First-principles data

We ran TPSS on ZrNiCuAl [F-43m] (biaxially strained by -0.75% in the (001) plane) and found that its average volume per atom is 14.4 Å^3/atom.
We ran HISS on NiAsTe [Pmn2<sub>1</sub>] (cell parameters taken from NiAsSe) and found that its DOS near E<sub>F</sub> (about ±0.2 eV) is 0.350 states/eV per atom.
When Ti3Mo3IrAl [R3] is calculated with DFT-PBEsol, the DOS near E<sub>F</sub> (about ±0.2 eV) is 0.747 states/eV per atom, the Hill shear modulus is 100.8 GPa, the polycrystalline Young's modulus (Hill) is 260.7 GPa, the single-crystal elastic constant C11 is 337.5 GPa, the single-crystal elastic constant C12 is 138.6 GPa and the single-crystal elastic constant C13 is 153.3 GPa.
When ScTiNbAu [P4mm] is calculated with PET-OMat-S (machine-learned potential), the single-crystal elastic constant C44 is 45.36 GPa, the Poisson's ratio (Voigt–Reuss–Hill average) is 0.379, the longitudinal acoustic velocity (polycrystalline average) is 4.135 km/s, the transverse sound velocity v<sub>t</sub> of the polycrystalline aggregate is 1.826 km/s and the elastic-constant Debye temperature T<sub>D</sub> is 231.8 K.